Relaxed structures from a DFT study of the reaction As2(g) → As2* (adsorption of a growth species) on clean InAs(001)-β2(2×4)

They can include metastable forms and reference structures, such as a clean host or a free molecule. Learned potentials proposed many of the starting structures, and made any amorphous part.

A slab (As56H24In44), relaxed in r2SCAN+rVV10 with the first 56 atoms held:
124
Lattice="17.2042 0 0 0 17.2042 0 0 0 22.5" pbc="T T F"
H 0.987 0 6
H 3.314 0 6
H 7.615 0 6
H 9.589 0 6
H 11.916 0 6
H 16.217 0 6
H 3.314 4.301 6
H 5.288 4.301 6
H 7.615 4.301 6
H 11.916 4.301 6
H 13.89 4.301 6
H 16.217 4.301 6
H 0.987 8.602 6
H 3.314 8.602 6
H 7.615 8.602 6
H 9.589 8.602 6
H 11.916 8.602 6
H 16.217 8.602 6
H 3.314 12.903 6
H 5.288 12.903 6
H 7.615 12.903 6
H 11.916 12.903 6
H 13.89 12.903 6
H 16.217 12.903 6
As 2.15 0 6.994
As 6.452 0 6.994
As 10.753 0 6.994
As 15.054 0 6.994
As 2.15 4.301 6.994
As 6.452 4.301 6.994
As 10.753 4.301 6.994
As 15.054 4.301 6.994
As 2.15 8.602 6.994
As 6.452 8.602 6.994
As 10.753 8.602 6.994
As 15.054 8.602 6.994
As 2.15 12.903 6.994
As 6.452 12.903 6.994
As 10.753 12.903 6.994
As 15.054 12.903 6.994
In 2.15 2.15 8.514
In 6.452 2.15 8.514
In 10.753 2.15 8.514
In 15.054 2.15 8.514
In 2.15 6.452 8.514
In 6.452 6.452 8.514
In 10.753 6.452 8.514
In 15.054 6.452 8.514
In 2.15 10.753 8.514
In 6.452 10.753 8.514
In 10.753 10.753 8.514
In 15.054 10.753 8.514
In 2.15 15.054 8.514
In 6.452 15.054 8.514
In 10.753 15.054 8.514
In 15.054 15.054 8.514
As 12.896 2.106 9.971
As 4.325 2.179 10.025
As 0.048 2.252 9.964
As 8.621 2.255 10.02
As 8.622 6.348 10.023
As 4.326 6.422 10.028
As 12.896 10.708 9.971
As 4.326 10.781 10.025
As 0.048 10.854 9.964
As 8.621 10.857 10.019
As 8.622 14.95 10.023
As 4.326 15.024 10.028
As 12.97 6.443 10.139
As 17.192 6.413 10.129
As 12.97 15.045 10.139
As 17.192 15.016 10.129
In 8.697 0.001 11.358
In 8.698 8.604 11.358
In 4.381 0.001 11.461
In 16.981 0.123 11.473
In 4.381 8.603 11.461
In 16.981 8.725 11.473
In 13.324 0.073 11.563
In 13.166 4.178 11.599
In 4.432 4.299 11.635
In 13.325 8.675 11.563
In 13.167 12.78 11.599
In 4.432 12.901 11.635
In 17.13 4.228 11.698
In 8.675 4.299 11.706
In 17.129 12.83 11.697
In 8.674 12.901 11.706
As 2.095 0.01 12.841
As 6.566 -0.002 12.846
As 10.942 0 12.804
As 2.095 8.611 12.84
As 6.567 8.6 12.847
As 10.942 8.602 12.804
As 2.25 4.298 13.205
As 10.882 4.29 13.22
As 2.25 12.901 13.205
As 10.882 12.892 13.219
As 15.176 0.909 13.26
As 15.119 3.414 13.254
As 6.534 4.297 13.325
As 15.176 9.51 13.26
As 15.119 12.016 13.254
As 6.534 12.899 13.325
In 2.895 1.989 14.338
In 10.194 1.981 14.331
In 2.897 6.616 14.317
In 10.187 6.609 14.31
In 2.894 10.591 14.338
In 10.194 10.583 14.331
In 2.896 15.219 14.318
In 10.189 15.211 14.311
In 6.552 1.901 14.655
In 6.549 6.693 14.651
In 6.551 10.503 14.655
In 6.549 15.296 14.651
As 4.456 7.354 16.243
As 4.461 9.836 16.249
As 4.456 15.962 16.241
As 4.462 1.241 16.252
As 8.641 1.231 16.257
As 8.643 7.35 16.25
As 8.641 9.833 16.257
As 8.643 15.952 16.25

A slab (As58H24In44), relaxed in r2SCAN+rVV10 with the first 56 atoms held:
126
Lattice="17.2042 0 0 0 17.2042 0 0 0 22.5" pbc="T T F"
H 0.987 0 6
H 3.314 0 6
H 7.615 0 6
H 9.589 0 6
H 11.916 0 6
H 16.217 0 6
H 3.314 4.301 6
H 5.288 4.301 6
H 7.615 4.301 6
H 11.916 4.301 6
H 13.89 4.301 6
H 16.217 4.301 6
H 0.987 8.602 6
H 3.314 8.602 6
H 7.615 8.602 6
H 9.589 8.602 6
H 11.916 8.602 6
H 16.217 8.602 6
H 3.314 12.903 6
H 5.288 12.903 6
H 7.615 12.903 6
H 11.916 12.903 6
H 13.89 12.903 6
H 16.217 12.903 6
As 2.15 0 6.994
As 6.452 0 6.994
As 10.753 0 6.994
As 15.054 0 6.994
As 2.15 4.301 6.994
As 6.452 4.301 6.994
As 10.753 4.301 6.994
As 15.054 4.301 6.994
As 2.15 8.602 6.994
As 6.452 8.602 6.994
As 10.753 8.602 6.994
As 15.054 8.602 6.994
As 2.15 12.903 6.994
As 6.452 12.903 6.994
As 10.753 12.903 6.994
As 15.054 12.903 6.994
In 2.15 2.15 8.514
In 6.452 2.15 8.514
In 10.753 2.15 8.514
In 15.054 2.15 8.514
In 2.15 6.452 8.514
In 6.452 6.452 8.514
In 10.753 6.452 8.514
In 15.054 6.452 8.514
In 2.15 10.753 8.514
In 6.452 10.753 8.514
In 10.753 10.753 8.514
In 15.054 10.753 8.514
In 2.15 15.054 8.514
In 6.452 15.054 8.514
In 10.753 15.054 8.514
In 15.054 15.054 8.514
As 12.9 2.13 9.975
As 0.049 2.246 9.967
As 4.326 2.18 10.026
As 8.629 2.279 10.036
As 8.614 6.328 10.01
As 4.322 6.428 10.033
As 4.321 10.774 10.031
As 12.895 10.785 9.956
As 0.045 10.858 9.979
As 8.617 10.874 10.008
As 8.629 14.933 10.04
As 4.326 15.026 10.029
As 12.972 6.389 10.113
As 17.194 6.356 10.124
As 17.191 15.006 10.135
As 12.973 15.069 10.132
In 8.71 0.006 11.345
In 8.566 8.602 11.305
In 13.088 8.658 11.441
In 17.168 8.667 11.409
In 4.397 0.003 11.464
In 16.986 0.117 11.48
In 4.363 8.601 11.482
In 13.325 0.094 11.56
In 4.465 4.301 11.636
In 13.094 12.838 11.638
In 4.458 12.901 11.632
In 13.148 4.161 11.667
In 17.154 4.19 11.739
In 17.165 12.833 11.729
In 8.706 12.876 11.745
In 8.719 4.33 11.752
As 10.792 8.588 12.684
As 2.107 0.012 12.841
As 6.584 0.002 12.845
As 10.954 0.011 12.799
As 2.117 8.611 12.929
As 6.526 8.599 12.876
As 15.135 9.603 12.91
As 2.282 4.293 13.212
As 2.276 12.904 13.217
As 15.183 0.896 13.269
As 15.136 3.398 13.289
As 6.555 4.307 13.337
As 10.921 4.348 13.281
As 15.09 12.076 13.275
As 6.548 12.894 13.333
As 10.907 12.854 13.278
In 2.921 1.983 14.343
In 10.248 2.005 14.333
In 2.915 15.23 14.323
In 10.248 15.212 14.317
In 2.928 6.583 14.371
In 2.937 10.622 14.386
In 10.521 6.715 14.53
In 10.572 10.481 14.508
In 6.583 1.908 14.65
As 14.416 8.006 14.616
In 6.582 15.293 14.642
In 6.608 6.692 14.683
In 6.625 10.508 14.679
As 12.456 8.628 15.515
As 4.495 1.232 16.249
As 8.675 1.236 16.243
As 8.692 9.852 16.242
As 4.489 15.953 16.238
As 8.676 15.958 16.236
As 4.488 7.358 16.263
As 8.662 7.357 16.264
As 4.505 9.848 16.268

A slab (As58H24In44), relaxed in r2SCAN+rVV10 with the first 56 atoms held:
126
Lattice="17.2042 0 0 0 17.2042 0 0 0 22.5" pbc="T T F"
H 0.987 0 6
H 3.314 0 6
H 7.615 0 6
H 9.589 0 6
H 11.916 0 6
H 16.217 0 6
H 3.314 4.301 6
H 5.288 4.301 6
H 7.615 4.301 6
H 11.916 4.301 6
H 13.89 4.301 6
H 16.217 4.301 6
H 0.987 8.602 6
H 3.314 8.602 6
H 7.615 8.602 6
H 9.589 8.602 6
H 11.916 8.602 6
H 16.217 8.602 6
H 3.314 12.903 6
H 5.288 12.903 6
H 7.615 12.903 6
H 11.916 12.903 6
H 13.89 12.903 6
H 16.217 12.903 6
As 2.15 0 6.994
As 6.452 0 6.994
As 10.753 0 6.994
As 15.054 0 6.994
As 2.15 4.301 6.994
As 6.452 4.301 6.994
As 10.753 4.301 6.994
As 15.054 4.301 6.994
As 2.15 8.602 6.994
As 6.452 8.602 6.994
As 10.753 8.602 6.994
As 15.054 8.602 6.994
As 2.15 12.903 6.994
As 6.452 12.903 6.994
As 10.753 12.903 6.994
As 15.054 12.903 6.994
In 2.15 2.15 8.514
In 6.452 2.15 8.514
In 10.753 2.15 8.514
In 15.054 2.15 8.514
In 2.15 6.452 8.514
In 6.452 6.452 8.514
In 10.753 6.452 8.514
In 15.054 6.452 8.514
In 2.15 10.753 8.514
In 6.452 10.753 8.514
In 10.753 10.753 8.514
In 15.054 10.753 8.514
In 2.15 15.054 8.514
In 6.452 15.054 8.514
In 10.753 15.054 8.514
In 15.054 15.054 8.514
As 12.9 2.098 9.965
As 0.049 2.246 9.965
As 4.325 2.185 10.026
As 8.622 2.27 10.016
As 4.327 6.429 10.031
As 8.629 6.391 10.035
As 12.894 10.671 9.971
As 0.045 10.84 9.983
As 4.323 10.782 10.032
As 8.619 10.864 10.014
As 4.323 15.023 10.032
As 8.618 14.956 10.018
As 12.971 6.401 10.115
As 17.195 6.396 10.126
As 17.189 15.02 10.139
As 12.971 15.065 10.128
In 8.697 0.011 11.345
In 8.734 8.644 11.407
In 4.393 0.005 11.459
In 16.985 0.13 11.492
In 4.407 8.605 11.474
In 17.014 8.691 11.479
In 12.862 12.793 11.549
In 13.322 0.083 11.577
In 13.159 4.156 11.608
In 4.453 4.306 11.638
In 13.257 8.602 11.555
In 4.451 12.902 11.643
In 17.148 4.215 11.709
In 8.688 4.325 11.692
In 0.104 12.837 11.701
In 8.633 12.902 11.7
As 2.106 0.018 12.844
As 6.575 0.008 12.846
As 10.943 0.036 12.789
As 10.965 8.652 12.85
As 2.117 8.609 12.862
As 6.588 8.613 12.862
As 15.042 11.869 12.929
As 2.268 4.305 13.207
As 10.893 4.306 13.21
As 15.146 9.397 13.236
As 10.776 12.885 13.231
As 15.179 0.907 13.277
As 15.126 3.41 13.259
As 6.557 4.313 13.324
As 2.3 12.893 13.277
As 6.528 12.897 13.345
In 2.913 1.999 14.339
In 10.203 2.009 14.323
In 2.934 6.611 14.335
In 10.223 6.626 14.32
In 10.238 15.235 14.289
In 2.913 15.251 14.341
In 2.955 10.559 14.377
In 6.573 1.919 14.647
In 6.577 15.3 14.645
In 6.608 6.705 14.667
In 6.68 10.5 14.688
In 10.791 10.562 14.664
As 14.665 12.488 15.29
As 12.802 11.623 16.147
As 8.659 1.236 16.247
As 4.486 1.255 16.248
As 8.76 9.866 16.245
As 4.492 15.977 16.249
As 8.678 15.958 16.228
As 4.504 7.347 16.25
As 8.699 7.387 16.265
As 4.542 9.832 16.264

A slab (As58H24In44), relaxed in r2SCAN+rVV10 with the first 56 atoms held:
126
Lattice="17.2042 0 0 0 17.2042 0 0 0 22.5" pbc="T T F"
H 0.987 0 6
H 3.314 0 6
H 7.615 0 6
H 9.589 0 6
H 11.916 0 6
H 16.217 0 6
H 3.314 4.301 6
H 5.288 4.301 6
H 7.615 4.301 6
H 11.916 4.301 6
H 13.89 4.301 6
H 16.217 4.301 6
H 0.987 8.602 6
H 3.314 8.602 6
H 7.615 8.602 6
H 9.589 8.602 6
H 11.916 8.602 6
H 16.217 8.602 6
H 3.314 12.903 6
H 5.288 12.903 6
H 7.615 12.903 6
H 11.916 12.903 6
H 13.89 12.903 6
H 16.217 12.903 6
As 2.15 0 6.994
As 6.452 0 6.994
As 10.753 0 6.994
As 15.054 0 6.994
As 2.15 4.301 6.994
As 6.452 4.301 6.994
As 10.753 4.301 6.994
As 15.054 4.301 6.994
As 2.15 8.602 6.994
As 6.452 8.602 6.994
As 10.753 8.602 6.994
As 15.054 8.602 6.994
As 2.15 12.903 6.994
As 6.452 12.903 6.994
As 10.753 12.903 6.994
As 15.054 12.903 6.994
In 2.15 2.15 8.514
In 6.452 2.15 8.514
In 10.753 2.15 8.514
In 15.054 2.15 8.514
In 2.15 6.452 8.514
In 6.452 6.452 8.514
In 10.753 6.452 8.514
In 15.054 6.452 8.514
In 2.15 10.753 8.514
In 6.452 10.753 8.514
In 10.753 10.753 8.514
In 15.054 10.753 8.514
In 2.15 15.054 8.514
In 6.452 15.054 8.514
In 10.753 15.054 8.514
In 15.054 15.054 8.514
As 12.902 2.108 9.964
As 4.327 2.188 10.03
As 8.622 2.242 10.015
As 0.052 2.262 9.967
As 8.619 6.343 10.011
As 4.325 6.44 10.042
As 12.893 10.737 9.958
As 0.027 10.837 10.045
As 4.322 10.777 10.041
As 8.619 10.869 10.014
As 8.627 14.917 10.031
As 4.326 15.02 10.035
As 12.976 6.382 10.097
As 17.191 6.389 10.147
As 0 15.052 10.12
As 12.966 15.116 10.102
In 8.674 8.61 11.335
In 8.705 17.184 11.34
In 4.403 0.005 11.461
In 16.999 0.148 11.496
In 4.398 8.609 11.502
In 13.151 8.616 11.467
In 12.851 12.878 11.535
In 13.327 0.105 11.582
In 13.171 4.151 11.611
In 4.466 4.311 11.644
In 17.092 8.659 11.562
In 17.162 4.212 11.732
In 8.695 4.292 11.688
In 0.148 12.906 11.696
In 4.487 12.9 11.651
In 8.698 12.874 11.749
As 10.89 8.575 12.747
As 6.586 0.002 12.848
As 10.949 0.003 12.788
As 2.119 0.022 12.851
As 6.595 8.619 12.871
As 2.147 8.624 12.971
As 15.058 12.177 12.954
As 14.956 9.675 13.119
As 2.29 4.314 13.231
As 10.904 4.259 13.196
As 15.189 0.909 13.283
As 15.134 3.411 13.272
As 6.576 4.311 13.33
As 2.339 12.901 13.287
As 10.858 12.852 13.294
As 6.568 12.891 13.356
In 2.932 1.999 14.35
In 10.217 1.972 14.324
In 10.239 6.577 14.279
In 10.247 15.21 14.299
In 3.003 6.595 14.386
In 3.034 10.602 14.438
In 2.936 15.259 14.35
In 6.592 1.913 14.65
In 11.076 10.449 14.59
In 6.674 6.708 14.673
In 6.821 10.501 14.696
In 6.595 15.297 14.652
As 14.977 12.225 15.345
As 13.781 10.165 15.359
As 8.969 9.861 16.198
As 8.691 15.951 16.238
As 8.673 1.228 16.255
As 4.508 1.256 16.256
As 4.593 7.354 16.279
As 8.793 7.392 16.258
As 4.673 9.84 16.28
As 4.511 15.979 16.261

A slab (As58H24In44), relaxed in r2SCAN+rVV10 with the first 56 atoms held:
126
Lattice="17.2042 0 0 0 17.2042 0 0 0 22.5" pbc="T T F"
H 0.987 0 6
H 3.314 0 6
H 7.615 0 6
H 9.589 0 6
H 11.916 0 6
H 16.217 0 6
H 3.314 4.301 6
H 5.288 4.301 6
H 7.615 4.301 6
H 11.916 4.301 6
H 13.89 4.301 6
H 16.217 4.301 6
H 0.987 8.602 6
H 3.314 8.602 6
H 7.615 8.602 6
H 9.589 8.602 6
H 11.916 8.602 6
H 16.217 8.602 6
H 3.314 12.903 6
H 5.288 12.903 6
H 7.615 12.903 6
H 11.916 12.903 6
H 13.89 12.903 6
H 16.217 12.903 6
As 2.15 0 6.994
As 6.452 0 6.994
As 10.753 0 6.994
As 15.054 0 6.994
As 2.15 4.301 6.994
As 6.452 4.301 6.994
As 10.753 4.301 6.994
As 15.054 4.301 6.994
As 2.15 8.602 6.994
As 6.452 8.602 6.994
As 10.753 8.602 6.994
As 15.054 8.602 6.994
As 2.15 12.903 6.994
As 6.452 12.903 6.994
As 10.753 12.903 6.994
As 15.054 12.903 6.994
In 2.15 2.15 8.514
In 6.452 2.15 8.514
In 10.753 2.15 8.514
In 15.054 2.15 8.514
In 2.15 6.452 8.514
In 6.452 6.452 8.514
In 10.753 6.452 8.514
In 15.054 6.452 8.514
In 2.15 10.753 8.514
In 6.452 10.753 8.514
In 10.753 10.753 8.514
In 15.054 10.753 8.514
In 2.15 15.054 8.514
In 6.452 15.054 8.514
In 10.753 15.054 8.514
In 15.054 15.054 8.514
As 12.896 2.087 9.955
As 4.321 2.174 10.031
As 8.617 2.24 10.013
As 0.044 2.268 9.981
As 8.618 6.324 10.013
As 4.324 6.418 10.034
As 12.905 10.733 9.962
As 4.328 10.764 10.031
As 8.623 10.824 10.019
As 0.05 10.861 9.971
As 8.622 14.923 10.018
As 4.326 15.007 10.032
As 12.963 6.51 10.115
As 17.196 6.467 10.125
As 17.188 15.041 10.147
As 12.981 15.061 10.146
In 8.684 17.183 11.336
In 8.723 8.564 11.368
In 16.985 0.153 11.516
In 12.861 4.226 11.488
In 4.407 8.592 11.484
In 16.993 8.756 11.524
In 4.382 17.192 11.457
In 13.303 0.085 11.592
In 4.44 4.296 11.642
In 13.306 8.73 11.595
In 13.174 12.792 11.603
In 4.458 12.881 11.644
In 0.091 4.297 11.665
In 8.625 4.284 11.703
In 17.146 12.838 11.707
In 8.691 12.869 11.698
As 10.958 8.56 12.777
As 10.927 17.133 12.789
As 6.566 17.181 12.845
As 15.017 3.491 12.908
As 2.122 8.603 12.875
As 6.602 8.571 12.856
As 2.099 17.197 12.858
As 10.794 4.236 13.192
As 2.272 12.876 13.213
As 10.899 12.858 13.21
As 15.149 0.991 13.302
As 2.284 4.307 13.268
As 6.523 4.286 13.34
As 15.174 9.531 13.298
As 15.129 12.039 13.265
As 6.564 12.865 13.332
In 10.215 1.921 14.291
In 10.244 10.536 14.315
In 2.908 15.19 14.325
In 10.195 15.151 14.317
In 2.911 1.963 14.354
In 2.974 6.636 14.363
In 2.961 10.579 14.36
In 10.844 6.575 14.515
In 6.573 1.886 14.646
In 6.565 15.263 14.641
In 6.729 6.676 14.675
In 6.648 10.462 14.677
As 15.078 4.943 15.001
As 13.464 6.401 15.421
As 8.668 1.211 16.237
As 4.588 7.345 16.248
As 8.868 7.255 16.197
As 4.476 15.939 16.236
As 8.652 15.933 16.241
As 4.491 1.218 16.254
As 8.753 9.734 16.264
As 4.548 9.831 16.262

A slab (As58H24In44), relaxed in r2SCAN+rVV10 with the first 56 atoms held:
126
Lattice="17.2042 0 0 0 17.2042 0 0 0 22.5" pbc="T T F"
H 0.987 0 6
H 3.314 0 6
H 7.615 0 6
H 9.589 0 6
H 11.916 0 6
H 16.217 0 6
H 3.314 4.301 6
H 5.288 4.301 6
H 7.615 4.301 6
H 11.916 4.301 6
H 13.89 4.301 6
H 16.217 4.301 6
H 0.987 8.602 6
H 3.314 8.602 6
H 7.615 8.602 6
H 9.589 8.602 6
H 11.916 8.602 6
H 16.217 8.602 6
H 3.314 12.903 6
H 5.288 12.903 6
H 7.615 12.903 6
H 11.916 12.903 6
H 13.89 12.903 6
H 16.217 12.903 6
As 2.15 0 6.994
As 6.452 0 6.994
As 10.753 0 6.994
As 15.054 0 6.994
As 2.15 4.301 6.994
As 6.452 4.301 6.994
As 10.753 4.301 6.994
As 15.054 4.301 6.994
As 2.15 8.602 6.994
As 6.452 8.602 6.994
As 10.753 8.602 6.994
As 15.054 8.602 6.994
As 2.15 12.903 6.994
As 6.452 12.903 6.994
As 10.753 12.903 6.994
As 15.054 12.903 6.994
In 2.15 2.15 8.514
In 6.452 2.15 8.514
In 10.753 2.15 8.514
In 15.054 2.15 8.514
In 2.15 6.452 8.514
In 6.452 6.452 8.514
In 10.753 6.452 8.514
In 15.054 6.452 8.514
In 2.15 10.753 8.514
In 6.452 10.753 8.514
In 10.753 10.753 8.514
In 15.054 10.753 8.514
In 2.15 15.054 8.514
In 6.452 15.054 8.514
In 10.753 15.054 8.514
In 15.054 15.054 8.514
As 12.898 2.124 9.967
As 4.324 2.169 10.024
As 8.621 2.249 10.02
As 0.048 2.25 9.964
As 4.323 6.419 10.031
As 8.62 6.36 10.026
As 0.047 10.847 9.975
As 4.323 10.772 10.03
As 12.897 10.788 9.972
As 8.617 10.867 10.013
As 8.622 14.922 10.032
As 4.326 15.012 10.029
As 12.973 6.434 10.138
As 17.189 6.373 10.136
As 17.199 15.024 10.12
As 12.967 15.065 10.13
In 8.7 17.188 11.346
In 8.673 8.625 11.366
In 17.155 8.684 11.445
In 16.981 0.124 11.478
In 4.396 8.596 11.471
In 13.142 8.703 11.514
In 4.389 17.193 11.46
In 13.315 0.089 11.556
In 13.151 4.172 11.624
In 4.445 4.288 11.628
In 4.459 12.891 11.642
In 17.142 4.195 11.729
In 8.679 4.301 11.696
In 13.068 12.844 11.661
In 8.691 12.874 11.746
In 17.186 12.85 11.683
As 2.1 -0.001 12.839
As 10.944 -0.001 12.794
As 10.853 8.676 12.85
As 6.573 17.185 12.844
As 2.139 8.601 12.911
As 6.561 8.584 12.872
As 15.176 9.695 13.057
As 2.266 4.28 13.209
As 10.881 4.287 13.217
As 15.139 12.176 13.242
As 2.272 12.896 13.21
As 15.172 0.902 13.263
As 15.116 3.403 13.271
As 6.539 4.281 13.319
As 10.854 12.826 13.288
As 6.54 12.87 13.347
In 2.907 1.969 14.341
In 10.2 1.975 14.322
In 10.201 6.613 14.302
In 2.908 15.217 14.323
In 10.229 15.188 14.29
In 2.92 6.569 14.356
In 2.914 10.614 14.385
In 6.565 1.887 14.648
In 6.57 15.274 14.649
In 6.564 6.662 14.664
In 6.593 10.475 14.694
In 10.551 10.505 14.791
As 13.553 9.158 14.923
As 13.029 11.186 15.672
As 8.653 1.216 16.249
As 8.672 15.938 16.225
As 4.475 15.951 16.24
As 4.479 1.229 16.25
As 4.471 7.339 16.264
As 8.647 7.282 16.27
As 4.468 9.826 16.275
As 8.575 9.76 16.351

A slab (As58H24In44), relaxed in r2SCAN+rVV10 with the first 56 atoms held:
126
Lattice="17.2042 0 0 0 17.2042 0 0 0 22.5" pbc="T T F"
H 0.987 0 6
H 3.314 0 6
H 7.615 0 6
H 9.589 0 6
H 11.916 0 6
H 16.217 0 6
H 3.314 4.301 6
H 5.288 4.301 6
H 7.615 4.301 6
H 11.916 4.301 6
H 13.89 4.301 6
H 16.217 4.301 6
H 0.987 8.602 6
H 3.314 8.602 6
H 7.615 8.602 6
H 9.589 8.602 6
H 11.916 8.602 6
H 16.217 8.602 6
H 3.314 12.903 6
H 5.288 12.903 6
H 7.615 12.903 6
H 11.916 12.903 6
H 13.89 12.903 6
H 16.217 12.903 6
As 2.15 0 6.994
As 6.452 0 6.994
As 10.753 0 6.994
As 15.054 0 6.994
As 2.15 4.301 6.994
As 6.452 4.301 6.994
As 10.753 4.301 6.994
As 15.054 4.301 6.994
As 2.15 8.602 6.994
As 6.452 8.602 6.994
As 10.753 8.602 6.994
As 15.054 8.602 6.994
As 2.15 12.903 6.994
As 6.452 12.903 6.994
As 10.753 12.903 6.994
As 15.054 12.903 6.994
In 2.15 2.15 8.514
In 6.452 2.15 8.514
In 10.753 2.15 8.514
In 15.054 2.15 8.514
In 2.15 6.452 8.514
In 6.452 6.452 8.514
In 10.753 6.452 8.514
In 15.054 6.452 8.514
In 2.15 10.753 8.514
In 6.452 10.753 8.514
In 10.753 10.753 8.514
In 15.054 10.753 8.514
In 2.15 15.054 8.514
In 6.452 15.054 8.514
In 10.753 15.054 8.514
In 15.054 15.054 8.514
As 12.897 2.106 9.969
As 4.326 2.176 10.024
As 0.05 2.253 9.965
As 8.623 2.254 10.02
As 8.618 6.326 10.006
As 4.328 6.432 10.036
As 12.891 10.711 9.975
As 0.048 10.847 9.97
As 4.327 10.773 10.033
As 8.618 10.879 10.002
As 8.624 14.95 10.024
As 4.326 15.029 10.026
As 12.966 6.444 10.144
As 17.193 6.414 10.132
As 17.193 15.011 10.131
As 12.971 15.052 10.136
In 8.628 8.604 11.278
In 8.703 0.001 11.357
In 4.385 0.001 11.467
In 16.984 0.122 11.473
In 4.364 8.603 11.492
In 16.965 8.721 11.486
In 13.333 0.076 11.563
In 13.166 4.172 11.6
In 4.432 4.298 11.626
In 13.269 8.678 11.585
In 13.163 12.791 11.597
In 4.428 12.904 11.625
In 17.144 4.228 11.702
In 8.684 4.3 11.707
In 17.137 12.823 11.705
In 8.682 12.9 11.708
As 10.814 8.601 12.737
As 2.099 0.009 12.845
As 6.575 0.001 12.849
As 10.951 -0.001 12.801
As 6.587 8.602 12.844
As 2.08 8.613 12.873
As 2.262 4.3 13.209
As 10.881 4.278 13.209
As 2.259 12.899 13.211
As 10.88 12.903 13.209
As 15.183 0.914 13.263
As 15.126 3.416 13.254
As 6.545 4.274 13.307
As 15.147 9.51 13.267
As 15.111 12.014 13.257
As 6.541 12.927 13.306
In 2.91 1.99 14.334
In 10.224 1.974 14.34
In 2.939 6.613 14.317
In 2.943 10.596 14.336
In 2.909 15.218 14.318
In 10.223 15.217 14.325
In 10.662 6.629 14.425
In 10.667 10.562 14.44
In 6.643 6.656 14.598
In 6.648 10.546 14.6
In 6.572 1.897 14.663
In 6.568 15.304 14.658
As 4.476 1.242 16.249
As 4.542 7.354 16.198
As 4.551 9.84 16.207
As 4.471 15.962 16.241
As 8.663 1.232 16.265
As 8.664 15.953 16.256
As 8.184 9.834 16.749
As 8.175 7.364 16.751
As 10.681 7.347 16.909
As 10.691 9.828 16.918
